r2SCAN gives vacancy-mediated migration of potassium in RuSi (ruthenium silicide) in Pm-3m (on Ru's site, paired with a vacancy of Ru) a Bader charge on K in the most stable configuration of 0.47 e, a magnetic moment of the potassium atom in the minimum-energy configuration of 0 μ_B, a defect relaxation volume in the ground state of 10.9 Å^3, a closest K-Si contact in the lowest-energy structure of 2.54 Å and a closest K-Ru contact in the lowest-energy structure of 3.05 Å. r2SCAN+rVV10 predicts that the band of the O-H stretch of weakly hydrogen-bonded OH bonded to Hf and Si (one mode per cell) at the reacting site after the step O-HfCl3* + tBuOH → O-HfCl2(OtBu)* + HCl (earlier: HfCl4 binds at O-H and loses Cl as HCl) on α-cristobalite SiO2(101) surface with 4.9 single silanol groups per nm² (1.6 nm² cell) (remark: the product may have lower forms) has an average length of the stretching bonds of 0.973 Å, a Cartesian spring constant between the bonded atoms along the internuclear axis of 44.7 eV/Å² and a hydrogen-bonding distance r(H···O) of 2.41 Å. rev-vdW-DF2 gives a bilayer of SnSSe (S-Sn-Se from the bottom) midway between AbC AbC and AbC BcA stacking (sites lettered from the bottom, anions in capitals) (remark: not checked against measurements; sensitive to the choice of valence shells) a stacking energy relative to AbC AbC of 30.74 meV per unit cell and an interlayer spacing d (between the facing atomic planes) of 3.121 Å. HSE06 predicts that Mg_C-V_C in cubic diamond (C) (in its lowest form at each charge) (remark: the spin is unsure) has a Fermi level above E_V at which the stable charge state changes between 0 and -1, for a hydrostatic volume change of -1.5% of 2.360 eV, a Fermi level above E_V at which the stable charge state changes between 0 and -1, for a hydrostatic volume change of +1.5% of 2.353 eV, a defect level (0/-1) above E_v with -2% biaxial strain in the (001) plane, in the energetically preferred orientation of 2.045 eV, a defect level (0/-1) above E_v with +2% biaxial strain in the (001) plane, in the energetically preferred orientation of 1.948 eV, a thermodynamic transition level (0/-1) relative to the valence band maximum, uniaxial stress along [110] giving -1% strain, energetically preferred orientation of 2.277 eV and a thermodynamic transition level (0/-1) relative to the valence band maximum, uniaxial stress along [110] giving +1% strain, energetically preferred orientation of 2.201 eV. transition-state theory on RPBE-D3(0) on r2SCAN+rVV10 geometries predicts that one He atom on free-standing monolayer 1H-MoS2 with a vacancy of one Mo and all its six S neighbours (remark: not checked against measurements; the empty opening is metastable; rough, by a factor of ten or more; no tunnelling) has a log10 of the permeation rate per pore in s⁻¹ from the gas at 1 bar and 25 °C of 0.6 and a log10 of the permeation rate per pore in s⁻¹ from the gas at 1 bar and 400 °C of 4.5. HSE06 predicts that a Si vacancy near the nitrided SiO2/4H-SiC interfaces on both polar faces (1.3 Å into the 4H-SiC from interface 2, the C face, (000-1), of 4H-SiC against nitrided SiO2, at a site bonded to 2 C + 2 N) (remark: one site in one model) has a total spin magnetisation in charge state -3 of 1 μ_B, a shortest N–C separation across the vacancy, charge state -3 of 3.39 Å and a Hirshfeld spin moment of the C atom carrying the most spin, charge state -3 of 0.59 μ_B. optB88-vdW//rev-vdW-DF2 gives the elementary step CH3NCH2* → CH3NCH* + H* on the Al/Cu-terminated θ-CuAl2(101) surface (remark: the same calculation in rev-vdW-DF2 missed its lab check) an activation energy (E_a) relative to the adsorbed reactant state of 1.15 eV and a transition-state energy relative to the gas-phase reactant of -0.50 eV. HSE06 predicts that Ti_W in free-standing monolayer Janus 2H-WSSe (remark: such sites, shapes and spins missed their lab check) has a Bader charge on Ti (q = -1) of 1.65 e, a total spin moment, charge state -2 of 0.0 μ_B, a d_min(Ti–S) in charge state -2 of 2.41 Å and a Bader charge on Ti (q = -2) of 1.64 e.